{"formula": "8H-zinc sulphide (10-10) surface", "sg": "#186", "case": "terminated by Zn2S2 over Zn3S3 and, on the other side, terminated by Zn3S3 over Zn3S3", "xc": "r2SCAN meta-GGA", "average surface energy of the two slab faces [J m-2]": 0.85, "E − E_VBM of occupied surface states [eV]": 2.07, "average of the principal surface stresses (mean of both faces, tension positive) [N/m]": -0.1}
{"formula": "Ag3SbF12", "sg": "P-1", "case": "(001) surface, ending in half a plane of F over F and 2 F and, on the other side, ending in half a plane of F over F and F", "xc": "r2SCAN meta-GGA", "average surface energy of the two slab faces [J m-2]": 0.30, "average of the principal surface stresses (mean of both faces, tension positive) [N/m]": 0.2}
{"formula": "VRh3 (1 0 0) surface", "sg": "#221", "case": "terminated by VRh over 2 Rh and, on the other side, terminated by 2 Rh over VRh", "xc": "r2SCAN meta-GGA", "average surface energy of the two slab faces [J m-2]": 2.83, "average of the principal surface stresses (mean of both faces, tension positive) [N/m]": 2.0}
{"formula": "Y2Ru4IrB4 (0 1 0) surface", "sg": "#69", "case": "terminated by 2 B over 4 Ru and, on the other side, terminated by Y2Ir over 2 B", "xc": "r2SCAN meta-GGA", "average surface energy of the two slab faces [J m-2]": 2.02, "average of the principal surface stresses (mean of both faces, tension positive) [N/m]": 0.8}
{"formula": "La3CoAlS7", "sg": "P63", "case": "(10-10) surface, ending in S over 2 Co and, on the other side, ending in S over LaS", "xc": "r2SCAN meta-GGA", "average surface energy of the two slab faces [J m-2]": 0.77, "E − E_VBM of occupied surface states [eV]": 0.45, "average of the principal surface stresses (mean of both faces, tension positive) [N/m]": 0.4}
{"formula": "rock salt lanthanum monoselenide (1 1 1) surface", "case": "terminated by Se over La and, on the other side, terminated by La over Se", "xc": "r2SCAN+rVV10", "average surface energy of the two slab faces [J m-2]": 1.38, "average of the principal surface stresses (mean of both faces, tension positive) [N/m]": -0.1}
{"formula": "V6CoGa (1 1 1) surface", "sg": "#200", "case": "terminated by Ga over 3 V and, on the other side, terminated by 3 V over Co", "xc": "r2SCAN meta-GGA", "average surface energy of the two slab faces [J m-2]": 2.75, "average of the principal surface stresses (mean of both faces, tension positive) [N/m]": 2.4}
{"formula": "ScIr3B2 (10-10) surface", "sg": "#191", "case": "terminated by B over 2 Ir and, on the other side, terminated by ScIr over B", "xc": "r2SCAN meta-GGA", "average surface energy of the two slab faces [J m-2]": 2.30, "average of the principal surface stresses (mean of both faces, tension positive) [N/m]": 1.7}
{"formula": "NdMgGa (11-21) surface", "sg": "#189", "case": "terminated by 2 Ga over 2 Nd and, on the other side, terminated by MgGa over Nd", "xc": "r2SCAN meta-GGA", "average surface energy of the two slab faces [J m-2]": 1.09, "average of the principal surface stresses (mean of both faces, tension positive) [N/m]": 0.8}
{"formula": "monoclinic MnSb2S4 (0 0 1) surface", "case": "terminated by S over Sb", "xc": "r2SCAN+rVV10", "average surface energy of the two slab faces [J m-2]": 0.20, "average of the principal surface stresses (mean of both faces, tension positive) [N/m]": 0.2}
{"formula": "LuNiSn4 (0 1 0) surface", "sg": "#65", "case": "terminated by Lu over Sn and, on the other side, terminated by 2 Sn over Ni", "xc": "r2SCAN meta-GGA", "average surface energy of the two slab faces [J m-2]": 0.77, "average of the principal surface stresses (mean of both faces, tension positive) [N/m]": 0.7}
{"formula": "La3Se4 (2 1 1) surface", "sg": "#220", "case": "terminated by half a plane of Se over Se and La", "xc": "r2SCAN+rVV10", "average surface energy of the two slab faces [J m-2]": 0.84, "average of the principal surface stresses (mean of both faces, tension positive) [N/m]": 0.8}